## PuCoSn intermetallic (#189)
r²SCAN results
intraband plasma frequency: 1.92 eV
Fermi-surface rms average of vF: 1.49 ×10⁵ m/s
figure of merit ρ0λ: 29.1 ×10⁻¹⁶ Ω m²
plasma frequency along the direction where it is lowest: 1.83 eV
largest principal plasma frequency: 2.08 eV
ρ × λ (best axis): 21.6 ×10⁻¹⁶ Ω m²

## Sc4SiTe3 (#139)
r²SCAN results
intraband plasma frequency: 3.48 eV
Fermi-surface rms average of vF: 4.92 ×10⁵ m/s
figure of merit ρ0λ: 20.9 ×10⁻¹⁶ Ω m²
plasma frequency along the direction where it is lowest: 2.20 eV
largest principal plasma frequency: 3.96 eV
ρ × λ (best axis): 16.6 ×10⁻¹⁶ Ω m²

## nickel gold arsenide NiAu3As8 (#148)
r²SCAN results
intraband plasma frequency: 4.67 eV
Fermi-surface rms average of vF: 6.29 ×10⁵ m/s
figure of merit ρ0λ: 14.7 ×10⁻¹⁶ Ω m²
plasma frequency along the direction where it is lowest: 4.55 eV
largest principal plasma frequency: 4.73 eV
ρ × λ (best axis): 14.4 ×10⁻¹⁶ Ω m²

## Sc4RhZnGa2 intermetallic (#166)
r²SCAN results
intraband plasma frequency: 3.52 eV
Fermi-surface rms average of vF: 4.11 ×10⁵ m/s
figure of merit ρ0λ: 17.6 ×10⁻¹⁶ Ω m²
plasma frequency along the direction where it is lowest: 3.42 eV
largest principal plasma frequency: 3.72 eV
ρ × λ (best axis): 16.2 ×10⁻¹⁶ Ω m²

## Ca2Zn6Sn3 intermetallic (#189)
r²SCAN results
intraband plasma frequency: 3.21 eV
Fermi-surface rms average of vF: 6.24 ×10⁵ m/s
figure of merit ρ0λ: 31.6 ×10⁻¹⁶ Ω m²
plasma frequency along the direction where it is lowest: 2.56 eV
largest principal plasma frequency: 4.21 eV
ρ × λ (best axis): 19.3 ×10⁻¹⁶ Ω m²

## tantalum zinc silicide Ta4ZnSi (#97)
r²SCAN results
intraband plasma frequency: 3.96 eV
Fermi-surface rms average of vF: 4.33 ×10⁵ m/s
figure of merit ρ0λ: 13.9 ×10⁻¹⁶ Ω m²
plasma frequency along the direction where it is lowest: 3.29 eV
largest principal plasma frequency: 5.03 eV
ρ × λ (best axis): 9.34 ×10⁻¹⁶ Ω m²

## La2YCu6 intermetallic (#191)
r²SCAN results
intraband plasma frequency: 4.88 eV
Fermi-surface rms average of vF: 5.50 ×10⁵ m/s
figure of merit ρ0λ: 12.1 ×10⁻¹⁶ Ω m²
plasma frequency along the direction where it is lowest: 4.28 eV
largest principal plasma frequency: 5.15 eV
ρ × λ (best axis): 11.3 ×10⁻¹⁶ Ω m²

## vanadium aluminum tin carbide V4AlSnC2 (#187)
r²SCAN results
intraband plasma frequency: 3.74 eV
Fermi-surface rms average of vF: 3.69 ×10⁵ m/s
figure of merit ρ0λ: 14.2 ×10⁻¹⁶ Ω m²
plasma frequency along the direction where it is lowest: 1.73 eV
largest principal plasma frequency: 4.41 eV
ρ × λ (best axis): 10.5 ×10⁻¹⁶ Ω m²

## Mg2Cu3Al intermetallic (#194)
r²SCAN results
intraband plasma frequency: 5.43 eV
Fermi-surface rms average of vF: 8.05 ×10⁵ m/s
figure of merit ρ0λ: 14.3 ×10⁻¹⁶ Ω m²
plasma frequency along the direction where it is lowest: 5.02 eV
largest principal plasma frequency: 6.17 eV
ρ × λ (best axis): 10.9 ×10⁻¹⁶ Ω m²

## Mg2Co3Ga (P63/mmc)
r²SCAN results
intraband plasma frequency: 3.02 eV
Fermi-surface rms average of vF: 3.91 ×10⁵ m/s
figure of merit ρ0λ: 26.1 ×10⁻¹⁶ Ω m²
plasma frequency along the direction where it is lowest: 2.86 eV
largest principal plasma frequency: 3.09 eV
ρ × λ (best axis): 24.1 ×10⁻¹⁶ Ω m²

## mercury cadmium oxide HgCd5O6 (#12)
r²SCAN results
intraband plasma frequency: 0.82 eV
Fermi-surface rms average of vF: 2.73 ×10⁵ m/s
figure of merit ρ0λ: 313 ×10⁻¹⁶ Ω m²
plasma frequency along the direction where it is lowest: 0.76 eV
largest principal plasma frequency: 0.88 eV
ρ × λ (best axis): 235 ×10⁻¹⁶ Ω m²

## HfPd6Bi intermetallic (#123)
r²SCAN results
intraband plasma frequency: 3.12 eV
Fermi-surface rms average of vF: 4.13 ×10⁵ m/s
figure of merit ρ0λ: 22.9 ×10⁻¹⁶ Ω m²
plasma frequency along the direction where it is lowest: 2.60 eV
largest principal plasma frequency: 3.35 eV
ρ × λ (best axis): 19.6 ×10⁻¹⁶ Ω m²

## calcium tin germanide Ca8SnGe2 (#12)
r²SCAN results
intraband plasma frequency: 1.69 eV
Fermi-surface rms average of vF: 2.71 ×10⁵ m/s
figure of merit ρ0λ: 51.7 ×10⁻¹⁶ Ω m²
plasma frequency along the direction where it is lowest: 1.08 eV
largest principal plasma frequency: 1.98 eV
ρ × λ (best axis): 39.2 ×10⁻¹⁶ Ω m²

## Sc2Zr2N3 (C2/m)
r²SCAN results
intraband plasma frequency: 3.06 eV
Fermi-surface rms average of vF: 3.95 ×10⁵ m/s
figure of merit ρ0λ: 21.9 ×10⁻¹⁶ Ω m²
plasma frequency along the direction where it is lowest: 2.84 eV
largest principal plasma frequency: 3.27 eV
ρ × λ (best axis): 19.6 ×10⁻¹⁶ Ω m²

## YMgZnGa intermetallic (#216)
r²SCAN results
intraband plasma frequency: 4.35 eV
Fermi-surface rms average of vF: 7.93 ×10⁵ m/s
figure of merit ρ0λ: 21.4 ×10⁻¹⁶ Ω m²

## protactinium neptunium sulfide PaNp2S6 (#71)
r²SCAN results
intraband plasma frequency: 0.51 eV
Fermi-surface rms average of vF: 0.74 ×10⁵ m/s
figure of merit ρ0λ: 155 ×10⁻¹⁶ Ω m²
plasma frequency along the direction where it is lowest: 0.42 eV
largest principal plasma frequency: 0.65 eV
ρ × λ (best axis): 110 ×10⁻¹⁶ Ω m²

## Y5IrZn4 intermetallic (#123)
r²SCAN results
intraband plasma frequency: 4.04 eV
Fermi-surface rms average of vF: 4.35 ×10⁵ m/s
figure of merit ρ0λ: 14.0 ×10⁻¹⁶ Ω m²
plasma frequency along the direction where it is lowest: 3.16 eV
largest principal plasma frequency: 4.42 eV
ρ × λ (best axis): 12.3 ×10⁻¹⁶ Ω m²

## AgAuSn3 intermetallic (#15)
r²SCAN results
intraband plasma frequency: 3.92 eV
Fermi-surface rms average of vF: 6.54 ×10⁵ m/s
figure of merit ρ0λ: 22.4 ×10⁻¹⁶ Ω m²
plasma frequency along the direction where it is lowest: 3.60 eV
largest principal plasma frequency: 4.44 eV
ρ × λ (best axis): 18.4 ×10⁻¹⁶ Ω m²

## strontium palladium platinum boride SrPdPt3B (#191)
r²SCAN results
intraband plasma frequency: 3.93 eV
Fermi-surface rms average of vF: 5.02 ×10⁵ m/s
figure of merit ρ0λ: 17.7 ×10⁻¹⁶ Ω m²
plasma frequency along the direction where it is lowest: 3.86 eV
largest principal plasma frequency: 4.08 eV
ρ × λ (best axis): 17.2 ×10⁻¹⁶ Ω m²

## Ti4FeRh5 (P4/mmm)
r²SCAN results
intraband plasma frequency: 4.30 eV
Fermi-surface rms average of vF: 3.43 ×10⁵ m/s
figure of merit ρ0λ: 9.58 ×10⁻¹⁶ Ω m²
plasma frequency along the direction where it is lowest: 2.29 eV
largest principal plasma frequency: 5.01 eV
ρ × λ (best axis): 7.09 ×10⁻¹⁶ Ω m²

## YSc4Ag5 (P4/mmm)
r²SCAN results
intraband plasma frequency: 4.61 eV
Fermi-surface rms average of vF: 4.98 ×10⁵ m/s
figure of merit ρ0λ: 12.2 ×10⁻¹⁶ Ω m²
plasma frequency along the direction where it is lowest: 3.63 eV
largest principal plasma frequency: 5.02 eV
ρ × λ (best axis): 10.3 ×10⁻¹⁶ Ω m²

## sodium lithium iron nitride Na2LiFeN2 (#72)
r2SCAN+rVV10 results
intraband plasma frequency: 2.12 eV
Fermi-surface rms average of vF: 2.94 ×10⁵ m/s
figure of merit ρ0λ: 35.4 ×10⁻¹⁶ Ω m²
plasma frequency along the direction where it is lowest: 1.04 eV
largest principal plasma frequency: 3.21 eV
ρ × λ (best axis): 16.2 ×10⁻¹⁶ Ω m²

## HfZn intermetallic (#63)
r²SCAN results
intraband plasma frequency: 4.65 eV
Fermi-surface rms average of vF: 4.44 ×10⁵ m/s
figure of merit ρ0λ: 11.1 ×10⁻¹⁶ Ω m²
plasma frequency along the direction where it is lowest: 3.48 eV
largest principal plasma frequency: 5.58 eV
ρ × λ (best axis): 8.38 ×10⁻¹⁶ Ω m²

## titanium rhodium silicide Ti2RhSi2 (#127)
r²SCAN results
intraband plasma frequency: 2.00 eV
Fermi-surface rms average of vF: 2.09 ×10⁵ m/s
figure of merit ρ0λ: 28.7 ×10⁻¹⁶ Ω m²
plasma frequency along the direction where it is lowest: 1.30 eV
largest principal plasma frequency: 2.95 eV
ρ × λ (best axis): 14.2 ×10⁻¹⁶ Ω m²

## MgAu5Ga intermetallic (#123)
r²SCAN results
intraband plasma frequency: 7.81 eV
Fermi-surface rms average of vF: 11.5 ×10⁵ m/s
figure of merit ρ0λ: 9.53 ×10⁻¹⁶ Ω m²
plasma frequency along the direction where it is lowest: 7.22 eV
largest principal plasma frequency: 8.10 eV
ρ × λ (best axis): 8.86 ×10⁻¹⁶ Ω m²

## NbPt5Cu (P4/mmm)
r²SCAN results
intraband plasma frequency: 4.30 eV
Fermi-surface rms average of vF: 3.49 ×10⁵ m/s
figure of merit ρ0λ: 11.0 ×10⁻¹⁶ Ω m²
plasma frequency along the direction where it is lowest: 3.67 eV
largest principal plasma frequency: 4.59 eV
ρ × λ (best axis): 9.82 ×10⁻¹⁶ Ω m²

## Sr3Pd7Sb2 (P2/m)
r²SCAN results
intraband plasma frequency: 3.20 eV
Fermi-surface rms average of vF: 5.01 ×10⁵ m/s
figure of merit ρ0λ: 25.6 ×10⁻¹⁶ Ω m²
plasma frequency along the direction where it is lowest: 2.52 eV
largest principal plasma frequency: 3.52 eV
ρ × λ (best axis): 21.3 ×10⁻¹⁶ Ω m²

## strontium calcium germanide Sr4CaGe3 (#140)
r²SCAN results
intraband plasma frequency: 0.46 eV
Fermi-surface rms average of vF: 2.04 ×10⁵ m/s
figure of merit ρ0λ: 703 ×10⁻¹⁶ Ω m²

## La2NCl (R-3m)
r²SCAN results
intraband plasma frequency: 2.58 eV
Fermi-surface rms average of vF: 4.78 ×10⁵ m/s
figure of merit ρ0λ: 39.9 ×10⁻¹⁶ Ω m²
plasma frequency along the direction where it is lowest: 0.88 eV
largest principal plasma frequency: 3.10 eV
ρ × λ (best axis): 28.7 ×10⁻¹⁶ Ω m²

## Sr2MgAl3 intermetallic (#166)
r²SCAN results
intraband plasma frequency: 5.26 eV
Fermi-surface rms average of vF: 7.24 ×10⁵ m/s
figure of merit ρ0λ: 13.3 ×10⁻¹⁶ Ω m²
plasma frequency along the direction where it is lowest: 4.37 eV
largest principal plasma frequency: 5.65 eV
ρ × λ (best axis): 12.0 ×10⁻¹⁶ Ω m²

## Ba5Ir2 intermetallic (#15)
r²SCAN results
intraband plasma frequency: 1.73 eV
Fermi-surface rms average of vF: 2.72 ×10⁵ m/s
figure of merit ρ0λ: 46.9 ×10⁻¹⁶ Ω m²
plasma frequency along the direction where it is lowest: 1.59 eV
largest principal plasma frequency: 1.95 eV
ρ × λ (best axis): 37.1 ×10⁻¹⁶ Ω m²

## calcium nickel gallium boride CaNi2Ga2B (#123)
r²SCAN results
intraband plasma frequency: 4.57 eV
Fermi-surface rms average of vF: 5.88 ×10⁵ m/s
figure of merit ρ0λ: 14.2 ×10⁻¹⁶ Ω m²
plasma frequency along the direction where it is lowest: 3.19 eV
largest principal plasma frequency: 5.13 eV
ρ × λ (best axis): 11.2 ×10⁻¹⁶ Ω m²